{"compound": "B1 MgO in which 1 Mg atoms are replaced by Ti and 2 more by Li, in 16 formula units", "system": "energetically most favorable arrangement found, stress-free cell (I4/mmm)", "method": "r2SCAN+rVV10", "remark": "not checked against measurements", "average length of the bonds to lithium [Å]": 2.142, "length of the shortest bond to any lithium atom [Å]": 2.078, "ECN of Li": 5.8, "maximum deviation of lithium from its ideal crystallographic position [Å]": 0.00, "average length of the bonds to magnesium [Å]": 2.087, "length of the shortest bond to any magnesium atom [Å]": 2.023}